First-principles data

DFT-r2SCAN run on In2Ga3AsSb4 in R3m finished: formation energy = -0.25 eV/atom
DFT-PBEsol run on LiCdHgGaTe4 in I-4 finished: formation energy = -0.43 eV/atom
PET-OMat-S (machine-learned potential) run on Au2Cu3InSn6 in P-3m1 finished: formation energy = -0.07 eV/atom
MACE-MPA-0 (machine-learned potential) run on zirconium tritelluride in P2_1/m (remark: doubtful: it includes the strain energy of another functional's geometry) finished: formation energy = -0.73 eV/atom
rSCAN run on K2HfF6 in P-62m (remark: doubtful: it includes the strain energy of another functional's geometry) finished: formation energy = -3.67 eV/atom
DFT-r2SCAN run on CaCu3Si3GeO12 in R-3 finished: formation energy = -2.08 eV/atom
OFR2 run on BaPtPdIn2 in P4/nmm (remark: doubtful: it includes the strain energy of another functional's geometry) finished: formation energy = -0.71 eV/atom
GAM run on Sc2TiZn3 in P4/mmm (remark: doubtful: it includes the strain energy of another functional's geometry) finished: formation energy = -0.18 eV/atom
SOGGA run on Zr4Cu4Si3GeAs4 in I-42m finished: formation energy = -0.72 eV/atom
r2SCAN+rVV10 run on RhSnTe in P2_1/c finished: formation energy = -0.55 eV/atom
DFT-r2SCAN run on IrPt2PdSi4 in Pm finished: formation energy = -0.67 eV/atom
DFT-r2SCAN run on Fe4Pd5 in I4/mmm (remark: doubtful: the cell's symmetry or starting geometry may have kept it from a lower structure) finished: formation energy = -0.10 eV/atom
N12 run on Sr4O3 in P-43m finished: formation energy = -2.06 eV/atom
SevenNet-0 (machine-learned potential) run on SrMg2Rh2 in I4/mmm finished: formation energy = -0.30 eV/atom
DFT-PBEsol run on LiAg3Pb4Te4F4 in I-42m finished: formation energy = -1.06 eV/atom
PET-MAD-S 1.6 (machine-learned potential) run on ZrNb2N in P4/nmm finished: formation energy = -0.95 eV/atom
DFT-PBEsol run on Ti3Sn in I4/mmm finished: formation energy = -0.33 eV/atom
r2SCAN+SOC run on Lu4C3 in I-43d (remark: doubtful: it includes the strain energy of another functional's geometry) finished: formation energy = -0.56 eV/atom
DFT-r2SCAN run on SrZnGa2Sn in Imm2 finished: formation energy = -0.41 eV/atom
DFT (LDA) run on ZrAgAl in P6_3/mmc (remark: doubtful: it includes the strain energy of another functional's geometry) finished: formation energy = -0.32 eV/atom
DFT (LDA) run on CsRbK4O2Cl2 in P4/m (remark: doubtful: it includes the strain energy of another functional's geometry) finished: formation energy = -1.56 eV/atom
MS0 run on CsScMnBr6 in P312 (remark: doubtful: it includes the strain energy of another functional's geometry) finished: formation energy = -1.72 eV/atom
DFT (LDA) run on PtAg8 in I4/mmm (remark: doubtful: it includes the strain energy of another functional's geometry) finished: formation energy = 0.03 eV/atom
DFT-r2SCAN run on Sr2CdSb2 in Cmc2_1 finished: formation energy = -1.03 eV/atom